First-principles data

Q: What does r²SCAN+rVV10 shifted to the HSE06 gap give for Cs2HgI2F2 in I4/mmm?
A: The no(589 nm) is 1.84 and the c-axis refractive index at 589 nm is 2.16.

Q: What does r²SCAN+rVV10 shifted to the HSE06 gap give for KHgF in P4/nmm?
A: The no(589 nm) is 3.46 and the c-axis refractive index at 589 nm is 2.28.

Task: estimate the r²SCAN shifted to the HSE06 gap result for TlBi2O4Cl in P4/mmm.
Answer: no(589 nm) 2.43 and c-axis refractive index at 589 nm 2.34

Q: What does r²SCAN shifted to the HSE06 gap give for Rb2KPuF6 in C2/m?
A: The index of refraction at 4° to the a-axis for a wavelength of 589 nm is 1.44, the refractive index along the b axis at 589 nm is 1.45 and the refractive index at 589 nm approximately along c* is 1.46.

Q: What does r²SCAN shifted to the HSE06 gap give for K3InO3 in P-1?
A: The index of refraction at 51° to the a-axis for a wavelength of 589 nm is 1.69, the index of refraction at 39° to the a-axis for a wavelength of 589 nm is 1.76 and the refractive index for 589 nm light polarised at an angle of 21° to the b-axis is 1.79.

Q: What does r²SCAN+U shifted to the HSE06 gap give for CaMn4O8 in C2/m?
A: The principal index of refraction at λ = 589 nm with vibration direction 53° from c is 1.94, the index of refraction at 13° to the a-axis for a wavelength of 589 nm is 2.22 and the refractive index along the b axis at 589 nm is 2.31.

Task: estimate the r²SCAN+U shifted to the HSE06 gap result for YNi2PaO6 in P21/c.
Answer: principal index of refraction at λ = 589 nm with vibration direction 61° from c 2.09, index of refraction at 28° to the a-axis for a wavelength of 589 nm 2.15 and refractive index along the b axis at 589 nm 2.16

Task: estimate the r²SCAN+rVV10 shifted to the HSE06 gap result for ordered RbSe0.5S0.5 in Cmcm.
Answer: RI at 589 nm (along a) 1.92, refractive index along the b axis at 589 nm 2.15 and c-axis refractive index at 589 nm 1.84

Task: estimate the r²SCAN shifted to the HSE06 gap+SOC result for Tl3TaSe2S2 in Fmm2.
Answer: RI at 589 nm (along a) 3.09, refractive index along the b axis at 589 nm 3.08 and c-axis refractive index at 589 nm 3.11

Task: estimate the r²SCAN+rVV10 shifted to the HSE06 gap result for PoBr in C2/m.
Answer: principal index of refraction at λ = 589 nm with vibration direction 9° from c 3.82, refractive index at 589 nm nearly parallel to a* 4.66 and refractive index along the b axis at 589 nm 4.83

Q: What does r²SCAN+U+rVV10 shifted to the HSE06 gap give for KMgTiBr6 in Cc?
A: The principal index of refraction at λ = 589 nm with vibration direction 13° from c is 1.86, the refractive index along the b axis at 589 nm is 1.88 and the index of refraction at 13° to the a-axis for a wavelength of 589 nm is 1.88.

Task: estimate the r²SCAN shifted to the HSE06 gap result for K3LiMo2O8 in P-3m1.
Answer: no(589 nm) 1.83 and c-axis refractive index at 589 nm 1.87